{"compound": "beta-Si3N4", "space_group": "P63/m", "system": "vacancy of N next to interstitial H, charge -1, spin 1/2, on the N site with 3 Si at a mean 1.74 Å, about C1 symmetry, nucleus: Si with 1 H at 1.58 Å and 3 N at 1.74 to 1.77 Å, with the most spin", "method": "DD-PBE0 on HSE06 geometries", "remark": "this charge is never the stable one", "local spin population from Voronoi analysis [electrons]": 0.294}
{"compound": "monoclinic HfO₂", "space_group": "P2₁/c", "system": "W in an interstitial position (Wᵢ), charge -1, spin 1/2, about C1 symmetry, nucleus: Hf with 7 O at 2.04 to 2.23 Å, 5.24 Å from the atom with the most spin", "method": "PBEsol on HSE06 geometries", "local spin population from Voronoi analysis [electrons]": 0.012}
{"compound": "Si", "system": "Al-Pt pair (Al(Si)–Pt(Si)), charge 0, spin 1/2, about C1 symmetry, nucleus: Si with 4 Si at 2.34 to 2.35 Å, 6.12 Å from the atom with the most spin, mean of 2 alike", "method": "r2SCAN on HSE06 geometries", "local spin population from Voronoi analysis [electrons]": 0.036}
{"compound": "4H-SiC", "system": "vacancy on the C sublattice (V(C)), 4H polytype, charge +1, spin 1/2, on the quasi-cubic site of C, about Cs symmetry, nucleus: Si with 3 C at 1.85 to 1.90 Å, with the most spin", "method": "r2SCAN on HSE06 geometries", "local spin population from Voronoi analysis [electrons]": 0.192}
{"compound": "α-quartz SiO2", "space_group": "P3221", "system": "B on Si's site, charge 0, spin 1/2, about C1 symmetry, nucleus: Si with 4 O at 1.60 to 1.66 Å, 1.66 Å from the atom with the most spin", "method": "PBEsol on HSE06 geometries", "local spin population from Voronoi analysis [electrons]": -0.004}